According to GGA-PBEsol, CaAuBi [P63mc, No. 186] (-1.5% isotropic strain within the (0001) plane) has a reflectance at 589 nm of 54.15 %, a refractive index at 589 nm of 4.548, an extinction coefficient at 589 nm of 2.982, a refractive index at 193 nm of 1.218 and an extinction coefficient at 193 nm of 2.096.

At the r²SCAN level, La2Cu2Au3 [C2/m] shows a reflectance at 589 nm of 55.58 %, a refractive index at 589 nm of 2.553, an extinction coefficient at 589 nm of 3.219, a refractive index at 193 nm of 1.341 and an extinction coefficient at 193 nm of 1.897.

At the OFR2 level, simple hexagonal Si [P6/mmm, No. 191] (initialized in the P6/mmm phase) shows a reflectance at 589 nm of 63.94 %, a refractive index at 589 nm of 4.401, an extinction coefficient at 589 nm of 4.433, a refractive index at 193 nm of 0.467 and an extinction coefficient at 193 nm of 2.794. Measurements on Si (Fd-3m) find a refractive index of 3.49 (average index).

According to HSE06+BSE, columbite-type SnO2 has a reflectance at 589 nm of 12.76 % and a refractive index at 589 nm of 2.111. Experimentally, SnO2 (P42/mnm) has a refractive index of 2 (mean index).

According to r²SCAN, FeAu3F7 [Cmmm, No. 65] has a reflectance at 589 nm of 8.716 %, a refractive index at 589 nm of 1.829, an extinction coefficient at 589 nm of 0.108 and a refractive index at 193 nm of 1.696.

At the GGA-PBEsol level, CuAu-ordered CuInS2 (ε_biax = +1.6% in the (001) plane, all other strains zero) shows a reflectance at 589 nm of 25.71 %, a refractive index at 589 nm of 2.803, an extinction coefficient at 589 nm of 0.794, a refractive index at 193 nm of 1.893 and an extinction coefficient at 193 nm of 1.670. When unstrained CuInS2 (chalcopyrite, I-42d) is measured, the refractive index is 2.6.

At the DFT-LDA level, Pt5Cd [Cmmm, No. 65] shows a reflectance at 589 nm of 71.23 %, a refractive index at 589 nm of 2.264, an extinction coefficient at 589 nm of 4.563, a refractive index at 193 nm of 1.825 and an extinction coefficient at 193 nm of 1.643.

At the AM05 level, Au5Al2 [I4/mmm, No. 139] (under an applied pressure of 2.5 GPa) shows a reflectance at 589 nm of 62.43 %, a refractive index at 589 nm of 1.804, an extinction coefficient at 589 nm of 3.368, a refractive index at 193 nm of 1.658 and an extinction coefficient at 193 nm of 1.510.